Simulation summary

At the r²SCAN+DMFT at 600 K with a fixed double counting level, CsV3Se3 (#11) (double counting: fixed, kelvin: 600) shows a percentage of magnetic-ion-derived states at the poorer edge of the DMFT gap E_g, reported as 0 if E_g is zero or set by a wide band of 0.00 %.

At the PBEsol+DMFT at 600 K level, Cr2TiNb16VO14 (#123) (double counting: following, bands: pbesol, kelvin: 600) shows a percentage of magnetic-ion-derived states at the poorer edge of the DMFT gap E_g, reported as 0 if E_g is zero or set by a wide band of 0.00 %.